First-principles data

r2SCAN + Boltzmann transport with a constant mean free path predicts that hexagonal CdLaPd in P-62m (after r2SCAN structural relaxation) (remark: not checked against measurements) has a [ρ(B) − ρ(0)]/ρ(0) (orbital, B ⊥ J, mean of three axes, Bλ = 100 T nm) of 3.2 %, a [ρ(B) − ρ(0)]/ρ(0) (orbital, B ⊥ J, mean of three axes, Bλ = 1000 T nm) of 68 %, a three-axis-averaged longitudinal orbital magnetoresistance at Bλ = 100 T·nm of 1.6 % and a three-axis-averaged longitudinal orbital magnetoresistance at Bλ = 1000 T·nm of 28 %.
HSE06 + Boltzmann transport with a constant mean free path predicts that tetragonal Al3C4Y5 in P4/mbm (after r2SCAN structural relaxation) (remark: not checked against measurements) has a [ρ(B) − ρ(0)]/ρ(0) (orbital, B ⊥ J, mean of three axes, Bλ = 100 T nm) of 1.3 %, a [ρ(B) − ρ(0)]/ρ(0) (orbital, B ⊥ J, mean of three axes, Bλ = 1000 T nm) of 34 %, a three-axis-averaged longitudinal orbital magnetoresistance at Bλ = 100 T·nm of 0.36 % and a three-axis-averaged longitudinal orbital magnetoresistance at Bλ = 1000 T·nm of 7.2 %.
r2SCAN + Boltzmann transport with a constant mean free path gives monoclinic Nb2Se3 in P21/m (r²SCAN geometry, b < a < c setting) (remark: not checked against measurements) a [ρ(B) − ρ(0)]/ρ(0) (orbital, B ⊥ J, mean of three axes, Bλ = 100 T nm) of 3.7 %, a [ρ(B) − ρ(0)]/ρ(0) (orbital, B ⊥ J, mean of three axes, Bλ = 1000 T nm) of 82 %, a three-axis-averaged longitudinal orbital magnetoresistance at Bλ = 100 T·nm of 1.9 % and a three-axis-averaged longitudinal orbital magnetoresistance at Bλ = 1000 T·nm of 32 %.
LAK + Boltzmann transport with a constant mean free path predicts that trigonal Al2MgSi2 in P-3m1 (after r2SCAN structural relaxation) (remark: not checked against measurements) has a [ρ(B) − ρ(0)]/ρ(0) (orbital, B ⊥ J, mean of three axes, Bλ = 100 T nm) of 4.2 %, a [ρ(B) − ρ(0)]/ρ(0) (orbital, B ⊥ J, mean of three axes, Bλ = 1000 T nm) of 130 %, a three-axis-averaged longitudinal orbital magnetoresistance at Bλ = 100 T·nm of 1.2 % and a three-axis-averaged longitudinal orbital magnetoresistance at Bλ = 1000 T·nm of 10 %.
HSE06 + Boltzmann transport with a constant mean free path gives orthorhombic As2BaPt in Cmcm (geometry optimized at the r²SCAN level, axis convention c < a < b) (remark: not checked against measurements) a [ρ(B) − ρ(0)]/ρ(0) (orbital, B ⊥ J, mean of three axes, Bλ = 100 T nm) of 2.5 %, a [ρ(B) − ρ(0)]/ρ(0) (orbital, B ⊥ J, mean of three axes, Bλ = 1000 T nm) of 62 %, a three-axis-averaged longitudinal orbital magnetoresistance at Bλ = 100 T·nm of 1.4 % and a three-axis-averaged longitudinal orbital magnetoresistance at Bλ = 1000 T·nm of 26 %.
r2SCAN + spin-orbit coupling + Boltzmann transport with a constant mean free path gives shandite-type Pb2Rh3Se2 (after r2SCAN structural relaxation) (remark: not checked against measurements) a [ρ(B) − ρ(0)]/ρ(0) (orbital, B ⊥ J, mean of three axes, Bλ = 100 T nm) of 1.1 %, a [ρ(B) − ρ(0)]/ρ(0) (orbital, B ⊥ J, mean of three axes, Bλ = 1000 T nm) of 34 %, a three-axis-averaged longitudinal orbital magnetoresistance at Bλ = 100 T·nm of 0.74 % and a three-axis-averaged longitudinal orbital magnetoresistance at Bλ = 1000 T·nm of 24 %.
PBEsol + Boltzmann transport with a constant mean free path predicts that cubic CrGa4 in Im-3m (after r2SCAN structural relaxation) (remark: not checked against measurements) has a [ρ(B) − ρ(0)]/ρ(0) (orbital, B ⊥ J, mean of three axes, Bλ = 100 T nm) of 3.1 %, a [ρ(B) − ρ(0)]/ρ(0) (orbital, B ⊥ J, mean of three axes, Bλ = 1000 T nm) of 140 %, a three-axis-averaged longitudinal orbital magnetoresistance at Bλ = 100 T·nm of 0.97 % and a three-axis-averaged longitudinal orbital magnetoresistance at Bλ = 1000 T·nm of 12 %.
r2SCAN + spin-orbit coupling + Boltzmann transport with a constant mean free path predicts that orthorhombic RhTaTe4 in Pmn21 (r2SCAN-optimized geometry with lattice parameters a < b < c) (remark: not checked against measurements; without dispersion, so weakly bound layers or chains may lie too far apart; its Fermi surface is small, so slight doping could change this greatly) has a [ρ(B) − ρ(0)]/ρ(0) (orbital, B ⊥ J, mean of three axes, Bλ = 100 T nm) of 5.2 %, a [ρ(B) − ρ(0)]/ρ(0) (orbital, B ⊥ J, mean of three axes, Bλ = 1000 T nm) of 160 %, a three-axis-averaged longitudinal orbital magnetoresistance at Bλ = 100 T·nm of 1.2 % and a three-axis-averaged longitudinal orbital magnetoresistance at Bλ = 1000 T·nm of 8.0 %.
r2SCAN + Boltzmann transport with a constant mean free path predicts that rock salt NTa (after r2SCAN structural relaxation) (remark: not checked against measurements; the lattice has imaginary phonons at 295 K in one or more functionals) has a [ρ(B) − ρ(0)]/ρ(0) (orbital, B ⊥ J, mean of three axes, Bλ = 100 T nm) of 1.6 %, a [ρ(B) − ρ(0)]/ρ(0) (orbital, B ⊥ J, mean of three axes, Bλ = 1000 T nm) of 26 %, a three-axis-averaged longitudinal orbital magnetoresistance at Bλ = 100 T·nm of 0.37 % and a three-axis-averaged longitudinal orbital magnetoresistance at Bλ = 1000 T·nm of 6.4 %.
PBEsol + Boltzmann transport with a constant mean free path predicts that cubic Br6Rb2Sb in Fm-3m (after r2SCAN structural relaxation) (remark: not checked against measurements; without dispersion, so weakly bound layers or chains may lie too far apart) has a [ρ(B) − ρ(0)]/ρ(0) (orbital, B ⊥ J, mean of three axes, Bλ = 100 T nm) of 0.23 %, a [ρ(B) − ρ(0)]/ρ(0) (orbital, B ⊥ J, mean of three axes, Bλ = 1000 T nm) of 15 %, a three-axis-averaged longitudinal orbital magnetoresistance at Bλ = 100 T·nm of 0.40 % and a three-axis-averaged longitudinal orbital magnetoresistance at Bλ = 1000 T·nm of 19 %.
r2SCAN + spin-orbit coupling + Boltzmann transport with a constant mean free path predicts that tetragonal LaRh2Si2 in I4/mmm (after r2SCAN structural relaxation) (remark: not checked against measurements) has a [ρ(B) − ρ(0)]/ρ(0) (orbital, B ⊥ J, mean of three axes, Bλ = 100 T nm) of 0.78 %, a [ρ(B) − ρ(0)]/ρ(0) (orbital, B ⊥ J, mean of three axes, Bλ = 1000 T nm) of 26 %, a three-axis-averaged longitudinal orbital magnetoresistance at Bλ = 100 T·nm of 0.29 % and a three-axis-averaged longitudinal orbital magnetoresistance at Bλ = 1000 T·nm of 11 %.
r2SCAN + spin-orbit coupling + Boltzmann transport with a constant mean free path gives orthorhombic GaPtSc in Pnma (r²SCAN geometry, b < a < c setting) (remark: not checked against measurements) a [ρ(B) − ρ(0)]/ρ(0) (orbital, B ⊥ J, mean of three axes, Bλ = 100 T nm) of 2.3 %, a [ρ(B) − ρ(0)]/ρ(0) (orbital, B ⊥ J, mean of three axes, Bλ = 1000 T nm) of 54 %, a three-axis-averaged longitudinal orbital magnetoresistance at Bλ = 100 T·nm of 0.74 % and a three-axis-averaged longitudinal orbital magnetoresistance at Bλ = 1000 T·nm of 13 %.